Calculated properties

At the r2SCAN level, an O atom (bonded to 1 In, 1 Ga and 1 Zn; 3.99 Å from the defect) at an O vacancy (charge 0; the missing O was bonded to 1 In, 1 Ga and 1 Zn; nearest metals Ga at 1.5 Å, Zn at 1.7 Å, In at 2.3 Å, Zn at 3.0 Å and Zn at 3.2 Å) in underdense amorphous InGaZnO4 of density 5.24 g/cm³ (remark: such values missed their lab check; a learned potential made the glass; the structure isn't a minimum in HSE06) shows a quadrupole coupling C_Q of ¹⁷O of 3.74 MHz and a field-gradient asymmetry η of 0.70.